## BaNiRhP2 (I-4m2)
HSE06 results
volume: 19 Å³ per atom